r2SCAN+U run on K3PaNp2O9 (space group C2) finished: magnetic moment per atom = 0.0 μ_B/atom
r²SCAN run on Al₂CoFePt₂Ti₂ (space group P4̄m2) finished: magnetic moment per atom = 0.0 μ_B/atom